Calculated properties

Crystal  Space group  Method  Result
bismuth platinum oxide (BiPt₂O₆)  P-31m, #162  r²SCAN  total DOS at the Fermi energy calculated with SOC 0.29 per eV per atom
titanium iridium germanide (TiIrGe)  P-62c, #190  r²SCAN  total DOS at the Fermi energy calculated with SOC 0.35 per eV per atom
Ba3Rh4Sn16  I4/mmm  r²SCAN  total DOS at the Fermi energy calculated with SOC 0.41 per eV per atom
Y₆SbTe₃S₂  C2/m, #12  r²SCAN+rVV10  total DOS at the Fermi energy calculated with SOC 0.40 per eV per atom
Nb-W-Rh compound Nb₁₄WRh  Cmmm, #65  r²SCAN  total DOS at the Fermi energy calculated with SOC 0.96 per eV per atom; cohesive energy including spin-orbit coupling 6.44 eV/atom
Pt-Zn-In compound Pt₂ZnIn  P4/mmm, #123  r²SCAN  total DOS at the Fermi energy calculated with SOC 0.33 per eV per atom
AcB₁₂H₁₂  P31c, #159  r²SCAN  total DOS at the Fermi energy calculated with SOC 0.19 per eV per atom
Sc3Sn7  Cmmm  r²SCAN  total DOS at the Fermi energy calculated with SOC 0.35 per eV per atom
palladium gold telluride (Pd₈Au₂Te)  C2/m, #12  r²SCAN  total DOS at the Fermi energy calculated with SOC 0.53 per eV per atom
lanthanum gold arsenide (LaAuAs)  P6₃/mmc, #194  r²SCAN  total DOS at the Fermi energy calculated with SOC 0.09 per eV per atom
lanthanum titanium telluride (LaTiTe₃)  C2/m, #12  r²SCAN+rVV10  total DOS at the Fermi energy calculated with SOC 0.23 per eV per atom
Rh-Pt-Ga compound Rh₆PtGa  C2/m, #12  r²SCAN  total DOS at the Fermi energy calculated with SOC 1.16 per eV per atom
Cr-Sn compound CrSn₂  Fddd, #70  r²SCAN  total DOS at the Fermi energy calculated with SOC 0.51 per eV per atom
nickel telluride (Ni₃Te₂)  R32, #155  r²SCAN  total DOS at the Fermi energy calculated with SOC 0.39 per eV per atom
PtAu2Sn4  C2/m  r²SCAN  total DOS at the Fermi energy calculated with SOC 0.40 per eV per atom
Hf2V3P2  C2/m  r²SCAN  total DOS at the Fermi energy calculated with SOC 0.43 per eV per atom; cohesive energy including spin-orbit coupling 5.59 eV/atom